Simulation summary

amorphous Al2O3 with 7.2 OH/nm², Mo(CO)6 adsorbed on a full inhibitor layer of butyltrihydroxysilane (bound by Si(nBu)(OH)3 + OH* → SiC4H11O3* + H2O; 3.6 per nm²), less one molecule per cell,, 1.11 nm² cell, gas at 10 Pa by transition-state theory on r²SCAN+rVV10 (remark: not checked against measurements; one patch of a glass that a learned potential made; the reference layer relaxed to a lower form; the slab has a lower form; with estimated vibrations) => lg θeq for molecular adsorption at 250 °C, with no reactions considered -6.4
InGaZnO4 (P2/m, monoclinic), N-vacancy pair (N_O–V_O), with its cations ordered, on the O site with 2 Ga + 2 Zn neighbours at a mean 1.99 Å and the O site with 2 Ga + 2 Zn neighbours at a mean 2.03 Å, net spin 1 μB at charge 0 and 0 μB at charge -1 by HISS (remark: one charge is never the lowest (negative U); such values missed their lab check) => photoluminescence linewidth at 0 K for recombination of a valence-band hole with the defect in charge state -1 0.46 eV
gas-phase reaction Rh(thd)(cod) → Rh(cod) + thd, cod: 1,5-cyclooctadiene, thd: 2,2,6,6-tetramethyl-3,5-heptanedionato by a collision-limit estimate on r²SCAN-D4//PBE0-D3(BJ) (remark: not checked against measurements) => upper bound on log10(k∞/s⁻¹) at 200 °C -25.9, upper bound on log10(k∞/s⁻¹) at 300 °C -17.4, upper bound on log10(k∞/s⁻¹) at 400 °C -11.4
a rearranged form of amorphous SiO2 with F, after adsorbing 4.1 HF per nm², 1.45 nm² cell by HSE06//r²SCAN+rVV10 (remark: a rebuilt layer, which a real surface needn't reach; one patch of a glass that a learned potential made) => VBM of the upper half of the slab vs. vacuum -9.77 eV, conduction band edge of the slab's upper half on the absolute (vacuum) scale -1.96 eV
transition state of the gas-phase reaction MoH2Cp2 + Si(OH)2(OSiH3)2 → MoH(OSi(OH)(OSiH3)2)Cp2 + H2, singlet path; second reactant: a molecular model of a geminal silanol; surface modeled: silica by ωB97X-D3(BJ) => H···H distance (forming bond) 0.79 angstrom, MBO(H–H) for the bond being formed 0.78
[Co(C6H5N3)(H2O)5]²⁺ in aqueous solution, octahedral, quartet, ligand bound by 1 ring N, protonated at ring N; ligand, in any protonation state: benzotriazole by B3LYP-D4/C-PCM with 12 explicit outer waters => average Co–N(ring) bond length 2.135 angstrom, d_avg(Co–OH₂) 2.148 angstrom, total number of HBs donated to the outer solvating waters 11, number of H-bonds accepted from outer-shell waters 4
amorphous In-Ga-Zn oxide (In:Ga:Zn = 2:1:3), O atom (neighbours In at 2.05 Å (which has 5 O), In at 2.07 Å (5 O), In at 2.23 Å (6 O); 2.62 Å from the defect) at an O vacancy (charge +1; the missing O was bonded to 3 In and 1 Zn; nearest metals Zn at 1.9 Å, In at 2.1 Å, In at 2.6 Å, In at 2.6 Å and In at 3.2 Å) by DFT (r2SCAN) (remark: not checked against measurements; a learned potential made the glass; it may ionize in a larger cell; this form is never the stable one in HSE06) => ¹⁷O isotropic hfcc -24.0 MHz, ¹⁷O hyperfine coupling Axx (smallest-magnitude principal value) -10.9 MHz, ¹⁷O HFC tensor principal value of intermediate magnitude -11.2 MHz, ¹⁷O hyperfine principal value (largest in magnitude) -49.8 MHz
amorphous In-Ga-Zn oxide (In:Ga:Zn = 10:1:1), In atom (bonded to 4 O; 3.67 Å from the defect) at an O vacancy holding one H (charge -1; as H on metal; the missing O was bonded to 4 In; nearest metals In at 1.7 Å, In at 1.9 Å, In at 2.2 Å, In at 3.1 Å and In at 3.7 Å) by DFT (r2SCAN) (remark: not checked against measurements; a learned potential made the glass; it may ionize in a larger cell; metals trap two of the electrons, and in HSE06 such forms are almost never as stable as charge +1; without the cell's charged background, about 0.2 eV higher per unit of positive charge; with the core hole its sign may differ) => initial-state chemical shift of the In 1s binding energy from its mean in the defect-free film 0.15 eV, initial-state ΔBE(In 1s) vs. the same atom without the defect 0.10 eV